harmonic transition-state theory on rev-vdW-DF2 run on the reaction cyclo[C(CHCH2)CH(O)CHCHCHCH]* → cyclo[C(CHCH)CH(O)CHCHCHCH]* + H* on Ru(10-15) (remark: this method missed its lab check on barriers) finished: log10 of the forward rate coefficient in s⁻¹ at 200 °C = 6.3, log10 of the forward rate coefficient in s⁻¹ at 300 °C = 7.4, log10 of the forward rate coefficient in s⁻¹ at 400 °C = 8.2, log10 of the reverse rate coefficient in s⁻¹ per surface site at 300 °C, for unit coverages of the reacting species = 4.4
harmonic transition-state theory on optB88-vdW//rev-vdW-DF2 run on surface reaction N(CH₃)₂(ads) + NH₃(ads) → HN(CH₃)₂(ads) + NH₂(ads) on Mo(111) (remark: the same calculation in rev-vdW-DF2 missed its lab check on barriers) finished: log10 of the site-normalized forward rate constant in s⁻¹ at unit coverages, 200 °C = 6.3, log10 of the site-normalized forward rate constant in s⁻¹ at unit coverages, 300 °C = 7.4, log10 of the site-normalized forward rate constant in s⁻¹ at unit coverages, 400 °C = 8.1, log10 of the reverse rate coefficient in s⁻¹ per surface site at 300 °C, for unit coverages of the reacting species = 7.2